Computed values

compound, symmetry, system, method, remark, result
TlSe-type GaInTe2, -, -, SCAN, doubtful: it includes the strain energy of another functional's geometry, formation energy -0.30 eV per atom
cubic IrMnCrSi, F-43m, "(110) facet, film thickness 4.1 Å", HSEsol, -, calculated band gap 0.00 eV
rhombohedral Zr4Hf2Sc, R-3m, -, GGA-PBEsol, -, volume 22.4 Å³ per atom
LaRhAl2, Cmcm, -, r²SCAN, -, formation energy -0.84 eV per atom
monoclinic V2ZrHf2Se10, C2/m, "two-dimensional (2D) nanosheet, 1L nanosheet", DFT-LDA, -, work function 5.83 eV
trigonal Mo3WSe7Te, P3m1, "In substitutional on W, 1-in-4 replacement", rVV10, doubtful, net spin moment of the cell 0.094 μB; largest spin moment on one atom 0.016 μB
Ta2NiS6, -, "neutral S vacancy (next to 1 Ni and 2 Ta) in a sheet, 27-atom host supercell", DFT-LDA, -, density of states within about 0.4 eV of the Fermi level 0.278 states/eV per atom
BaSr3V2O8, Amm2, -, GGA-PBEsol, -, net magnetic moment 0.11 μB per atom